DFT results

W2MoSi6(001) surface (C222), 6.6 Å thin film by r²SCAN => work function Φ 4.26 eV
Si3Ge5 (P1) by GGA-PBEsol => cell volume per atom 19.8 Å^3/atom
Al3GaAs4 (P-43m) by r2SCAN+D3(BJ) (remark: doubtful: it includes the strain energy of another functional's geometry) => formation energy per atom -0.56 eV per atom
Hf2TiCN2(010) surface (Imm2), 11.3 Å thin film by PBE+rVV10L => work function Φ 2.81 eV
LaRu2P2(101) surface (I4/mmm), 3.8 Å thin film by GGA-PBE => surface energy per unit area 1.49 J m⁻²
α-PtO2 (P-3m1), sheet, 5 layers by HSE06@PBE => calculated direct band gap 3.443 eV
tungsten telluride (R3m), 2D sheet, 4-layer by PBE0@PBE => calculated direct band gap 1.994 eV
Ag3Cu5O4 (P2/m), neutral missing silver atom (site 2 of 3), pure-element reservoirs, 24-atom supercell by PET-OMat-S (machine-learned potential) => formation energy 0.34 eV